Computed values

HSE06 predicts that tungsten trioxide (space group No. 221) has a calculated largest Eg near the Fermi energy of 1.678 eV and a calculated HOMO-LUMO energy gap ΔEHL of 1.678 eV. Experiment gives WO3 (P21/c) a band gap of 2.8 eV (n-type).

HSE06+D3(BJ) gives Sb(Bi) (site 2 of 2) in Ag2Bi2O2SSe (space group No. 99) (sublattice concentration 1/8) a calculated largest Eg near the Fermi energy of 1.155 eV and a calculated HOMO-LUMO energy gap ΔEHL of 1.155 eV.

HSE06 gives Hg(Cd) in wurtz-stannite Ag2CdGeS4 (sublattice concentration 1/4) a calculated largest Eg near the Fermi energy of 1.648 eV and a calculated HOMO-LUMO energy gap ΔEHL of 1.648 eV. When undoped Ag2CdGeS4 (orthorhombic, Pna2_1, Pna21) is measured, the band gap is 2.32 eV.

HSE06 predicts that Cl substituting for S (site 2 of 10) in CuZn3InS5 (space group P1) (5% Cl) has a calculated largest Eg near the Fermi energy of 0.960 eV, a calculated HOMO-LUMO energy gap ΔEHL of 0.701 eV, a net magnetic moment of the simulation cell (spin only) of 1 Bohr magnetons and a maximum local spin moment of 0.272 Bohr magnetons.